Simulation summary

compound & case & theory & remark & Ru 3d5/2 binding energy shift relative to the substrate peak [eV] & initial-state contribution to the Ru 3d5/2 core-level shift relative to the substrate peak [eV] & relaxation contribution to the Ru 3d5/2 chemical shift with respect to the substrate peak [eV] \\
\hline
clean RuAl(110) surface & surface Ru atom (bonded to 6 Al and 4 Ru, and to C of the adsorbate; 0.1 Å above the adsorbate-free surface's top heavy atom) beside intact adsorbed Mo(CO)6, areal coverage of 1.00 per square nanometer & r2SCAN ΔSCF on r2SCAN+rVV10 geometries & its lab check passed, but had no case like this; at best metastable, as a reacted form is lower & 0.53 & 0.45 & 0.08 \\